Computed values

Within r2SCAN+rVV10, a freestanding (1̄11)-oriented monoclinic ZrO₂ (P21/c) thin film with a thickness of 6 cation layers (bare, 1 La_Zr and 1 H_i per 44 Å² cell, dopant sites in the first subsurface cation layer) (remark: not checked against measurements) is found to have an average bond-vector distortion on doping, cation layer 1 counted from the dopant side of 0.11 Å, an average bond-vector distortion on doping, cation layer 2 counted from the dopant side of 0.25 Å, an average bond-vector distortion on doping, cation layer 3 counted from the dopant side of 0.13 Å, an average bond-vector distortion on doping, cation layer 4 counted from the dopant side of 0.03 Å, an average bond-vector distortion on doping, cation layer 5 counted from the dopant side of 0.01 Å and an average bond-vector distortion on doping, cation layer 6 counted from the dopant side of 0.01 Å. Within r2SCAN+rVV10, I41/amd TiO₂ (anatase) as a freestanding (101) slab 6 cation layers thick ((2×1) slab cell, clean, 1 Ca-for-Ti substitution and 1 V_O per 39 Å² surface unit cell, dopants in the surface cation plane) (remark: not checked against measurements) is found to have an average bond-vector distortion on doping, cation layer 1 counted from the dopant side of 0.49 Å, an average bond-vector distortion on doping, cation layer 2 counted from the dopant side of 0.12 Å, an average bond-vector distortion on doping, cation layer 3 counted from the dopant side of 0.05 Å, an average bond-vector distortion on doping, cation layer 4 counted from the dopant side of 0.02 Å, an average bond-vector distortion on doping, cation layer 5 counted from the dopant side of 0.01 Å and an average bond-vector distortion on doping, cation layer 6 counted from the dopant side of 0.01 Å. Within r2SCAN+rVV10, a free-standing (100) film of 6 cation layers cut from polar orthorhombic (Pca21) Hf0.5Zr0.5O2 (polar axis c, Hf and Zr in alternate planes, 1×2 cell, bare, doped with 1 Ba for Hf and 1 O vacancy per 51 Å² cell, dopants in the middle layers) (remark: not checked against measurements) is found to have a mean doping-induced bond-vector change in cation layer 1 from the face with the higher pre-doping vacuum level of 0.15 Å, a mean doping-induced bond-vector change in cation layer 2 from the face with the higher pre-doping vacuum level of 0.30 Å, a mean doping-induced bond-vector change in cation layer 3 from the face with the higher pre-doping vacuum level of 0.45 Å, a mean doping-induced bond-vector change in cation layer 4 from the face with the higher pre-doping vacuum level of 0.12 Å, a mean doping-induced bond-vector change in cation layer 5 from the face with the higher pre-doping vacuum level of 0.04 Å and a mean doping-induced bond-vector change in cation layer 6 from the face with the higher pre-doping vacuum level of 0.02 Å. Within r2SCAN+rVV10, I41/amd TiO₂ (anatase) as a freestanding (101) slab 6 cation layers thick (dopants in the surface cation layer: 1 Hf for Ti in a bare 2×1 cell of 39 Å²) (remark: not checked against measurements) is found to have an average bond-vector distortion on doping, cation layer 1 counted from the dopant side of 0.10 Å, an average bond-vector distortion on doping, cation layer 2 counted from the dopant side of 0.04 Å, an average bond-vector distortion on doping, cation layer 3 counted from the dopant side of 0.02 Å, an average bond-vector distortion on doping, cation layer 4 counted from the dopant side of 0.01 Å, an average bond-vector distortion on doping, cation layer 5 counted from the dopant side of 0.00 Å and an average bond-vector distortion on doping, cation layer 6 counted from the dopant side of 0.00 Å. Within r2SCAN+rVV10, a T-phase (P42/nmc) Hf₀.₅Zr₀.₅O₂ (101) film with 6 layers of metal ions and vacuum on both sides (indexed on a 3.6 × 3.6 × 5.2 Å cell, Hf and Zr in alternate planes, bare, doped with 1 La for Hf and 1 F for O per 45 Å² cell, dopants in the middle layers) (remark: not checked against measurements; the doped film is only metastable) is found to have an average bond-vector distortion on doping, cation layer 1 from the surface, two-face average of 0.15 Å, an average bond-vector distortion on doping, cation layer 2 from the surface, two-face average of 0.14 Å and an average bond-vector distortion on doping, cation layer 3 from the surface, two-face average of 0.21 Å. Within r2SCAN+rVV10, an unsupported (100) nanosheet comprising 6 cationic layers of orthorhombic Pca21-Hf₀.₅Zr₀.₅O₂ (polar axis c, Hf and Zr in alternate planes, 1×2 cell, bare, doped with 1 Ce for Hf per 51 Å² cell, dopants in the second cation layer at the face with the lower vacuum level before doping) (remark: not checked against measurements) is found to have a mean doping-induced bond-vector change in cation layer 1 from the face with the higher pre-doping vacuum level of 0.00 Å, a mean doping-induced bond-vector change in cation layer 2 from the face with the higher pre-doping vacuum level of 0.01 Å, a mean doping-induced bond-vector change in cation layer 3 from the face with the higher pre-doping vacuum level of 0.02 Å, a mean doping-induced bond-vector change in cation layer 4 from the face with the higher pre-doping vacuum level of 0.04 Å, a mean doping-induced bond-vector change in cation layer 5 from the face with the higher pre-doping vacuum level of 0.10 Å and a mean doping-induced bond-vector change in cation layer 6 from the face with the higher pre-doping vacuum level of 0.08 Å. Within r2SCAN+rVV10, a free-standing (101) film of 6 cation layers cut from anatase (I41/amd) TiO2 (2×1 cell, bare, doped with 1 Ge for Ti per 39 Å² cell, dopants in the outermost cation layer) (remark: not checked against measurements) is found to have an average bond-vector distortion on doping, cation layer 1 counted from the dopant side of 0.08 Å, an average bond-vector distortion on doping, cation layer 2 counted from the dopant side of 0.03 Å, an average bond-vector distortion on doping, cation layer 3 counted from the dopant side of 0.01 Å, an average bond-vector distortion on doping, cation layer 4 counted from the dopant side of 0.00 Å, an average bond-vector distortion on doping, cation layer 5 counted from the dopant side of 0.00 Å and an average bond-vector distortion on doping, cation layer 6 counted from the dopant side of 0.00 Å. a free-standing rutile (P42/mnm) TiO₂(110) slab with 6 cation layers (2×1, no adsorbates, 1 Al_Ti + 1 F_O / 38 Å², dopants in the outermost cation layer) was studied in r2SCAN+rVV10 (remark: not checked against measurements), where its average bond-vector distortion on doping, cation layer 1 counted from the dopant side equals 0.14 Å, its average bond-vector distortion on doping, cation layer 2 counted from the dopant side equals 0.08 Å, its average bond-vector distortion on doping, cation layer 3 counted from the dopant side equals 0.04 Å, its average bond-vector distortion on doping, cation layer 4 counted from the dopant side equals 0.02 Å, its average bond-vector distortion on doping, cation layer 5 counted from the dopant side equals 0.01 Å and its average bond-vector distortion on doping, cation layer 6 counted from the dopant side equals 0.00 Å. Within r2SCAN+rVV10, an unsupported (100) nanosheet comprising 6 cationic layers of orthorhombic Pca21-Hf₀.₅Zr₀.₅O₂ (polarization along c, layer-ordered Hf/Zr, 1×2 surface cell, clean faces, 2 Lu on Hf sites and 1 O vacancy per 51 Å², dopants in the second cation layer on the side whose vacuum level was lower in the undoped film) (remark: not checked against measurements; the doped film is only metastable) is found to have a mean doping-induced bond-vector change in cation layer 1 from the face with the higher pre-doping vacuum level of 0.01 Å, a mean doping-induced bond-vector change in cation layer 2 from the face with the higher pre-doping vacuum level of 0.01 Å, a mean doping-induced bond-vector change in cation layer 3 from the face with the higher pre-doping vacuum level of 0.03 Å, a mean doping-induced bond-vector change in cation layer 4 from the face with the higher pre-doping vacuum level of 0.12 Å, a mean doping-induced bond-vector change in cation layer 5 from the face with the higher pre-doping vacuum level of 0.37 Å and a mean doping-induced bond-vector change in cation layer 6 from the face with the higher pre-doping vacuum level of 0.65 Å. Within r2SCAN+rVV10, a freestanding (001)-oriented monoclinic ZrO₂ (P21/c) thin film with a thickness of 6 cation layers (dopants in the surface cation layer: 1 Ge for Zr in a bare 2×1 cell of 54 Å²) (remark: not checked against measurements) is found to have an average bond-vector distortion on doping, cation layer 1 counted from the dopant side of 0.36 Å, an average bond-vector distortion on doping, cation layer 2 counted from the dopant side of 0.19 Å, an average bond-vector distortion on doping, cation layer 3 counted from the dopant side of 0.06 Å, an average bond-vector distortion on doping, cation layer 4 counted from the dopant side of 0.03 Å, an average bond-vector distortion on doping, cation layer 5 counted from the dopant side of 0.02 Å and an average bond-vector distortion on doping, cation layer 6 counted from the dopant side of 0.02 Å. a free-standing rutile (P42/mnm) TiO₂(110) slab with 6 cation layers (2×1 cell, bare faces, 2 lutetium in place of titanium and 1 oxygen vacancy per 38 Å² cell, dopants in the middle layers) was studied in r2SCAN+rVV10 (remark: not checked against measurements), where its average bond-vector distortion on doping, cation layer 1 from the surface, two-face average equals 0.03 Å, its average bond-vector distortion on doping, cation layer 2 from the surface, two-face average equals 0.10 Å and its average bond-vector distortion on doping, cation layer 3 from the surface, two-face average equals 0.59 Å. a free-standing (-111) film of 6 cation layers cut from monoclinic (P21/c) Hf0.5Zr0.5O2 (Hf and Zr in alternate planes, with 2 H2O taken up on each face, doped with 1 Ti for Hf per 44 Å² cell, dopants in the outermost cation layer at the face with the higher vacuum level before doping) was studied in r2SCAN+rVV10 (remark: not checked against measurements; sensitive to the arrangement of H), where its mean doping-induced bond-vector change in cation layer 1 from the face with the higher pre-doping vacuum level equals 0.10 Å, its mean doping-induced bond-vector change in cation layer 2 from the face with the higher pre-doping vacuum level equals 0.02 Å, its mean doping-induced bond-vector change in cation layer 3 from the face with the higher pre-doping vacuum level equals 0.01 Å, its mean doping-induced bond-vector change in cation layer 4 from the face with the higher pre-doping vacuum level equals 0.00 Å, its mean doping-induced bond-vector change in cation layer 5 from the face with the higher pre-doping vacuum level equals 0.00 Å and its mean doping-induced bond-vector change in cation layer 6 from the face with the higher pre-doping vacuum level equals 0.00 Å.